DFT results

Crystal, Space group, Method, Result
V-W-Al compound V3WAl, "P-1, no. 2", r²SCAN, average Bader volume per V atom 12.4 Å³; average Bader volume per W atom 19.4 Å³; average Bader volume per Al atom 14.4 Å³
Ti-Ni-Pt compound TiNi2Pt, "Cmcm, no. 63", r²SCAN, average Bader volume per Ti atom 8.8 Å³; average Bader volume per Ni atom 11.6 Å³; average Bader volume per Pt atom 18.6 Å³